Calculated properties

r2SCAN ΔSCF run on amorphous In-Ga-Zn oxide (In:Ga:Zn = 1:4:1), Ga atom (neighbours O at 1.81, 1.85, 1.86 and 1.89 Å; nearest metal In at 2.94 Å; 2.14 Å from the defect) at an O vacancy (charge +2; the missing O was bonded to 2 Ga and 1 Zn; nearest metals Ga at 2.1 Å, Ga at 2.4 Å, Ga at 2.8 Å, Ga at 3.0 Å and Zn at 3.2 Å) (remark: not checked against measurements; a learned potential made the glass; without the cell's charged background, about 0.2 eV higher per unit of positive charge) finished: gallium 2p core-level binding energy minus its mean value in the film without defects = 0.34 eV
r2SCAN ΔSCF run on amorphous gallium zinc oxide with an atomic Ga:Zn ratio of 2:1, Ga atom (with a share of the trapped electrons; neighbours O at 1.91, 1.96 and 1.99 Å; nearest metal Zn at 2.46 Å; 1.59 Å from the defect) at an O vacancy (charge 0; the missing O was bonded to 2 Ga and 1 Zn; nearest metals Ga at 1.6 Å, Zn at 1.8 Å, Ga at 2.3 Å, Ga at 2.5 Å and Zn at 3.4 Å) (remark: not checked against measurements; a learned potential made the glass) finished: gallium 2p core-level binding energy minus its mean value in the film without defects = -0.66 eV